Computed values

Task: estimate the LDA result for a sheet of BiSbSe3 (space group R3m) (1 layer) (remark: doubtful).
Answer: ionisation energy 5.78 eV

Task: estimate the PBEsol result for the (11-20) Al2NP surface (space group R3m) (10.3 Å thick film).
Answer: ionisation energy 4.90 eV